Simulation summary

formula, symmetry, system, method, remark, result
SiBiTe3, P-31m, -, DFT (LDA), -, me* 0.18 m₀
TiPt5, Cmmm, "(100) surface, 7.7 Å film", hybrid DFT (HSE06), doubtful: it includes the strain energy of another functional's geometry, specific surface energy 2.30 J/m2
Ti2NbRu6Al3 (10-10) surface, P-3m1, t_film = 7.4 Å, rev-vdW-DF2, doubtful: it includes the strain energy of another functional's geometry, specific surface energy 2.90 J/m2
Cu2C3S3, P-1, "Be substituting for S (site 1 of 3), 1 in 12", DFT (PBEsol), -, substitutional energy 1.94 eV
BaCrO4 (110) surface, I41/amd, t_film = 11.1 Å, DFT (PBEsol), -, valence band maximum below the vacuum level 6.83 eV
ordered Ga0.6Al0.4As (100) surface, I-4m2, t_film = 6.0 Å, DFT (LDA), doubtful: it includes the strain energy of another functional's geometry, specific surface energy 0.91 J/m2
IrIn3, P42/mnm, -, r²SCAN+SOC, -, D(E) averaged from about 0.4 eV below to about 0.4 eV above EF 0.302 states/eV per atom
ordered Hf0.5Ti0.5O2, P-421m, "point defect Cl_{O} (next to 2 Hf and 1 Ti), 1 of 16 replaced", AM05, -, total magnetic moment per cell 1 μB; highest spin moment of any atom 0.348 μB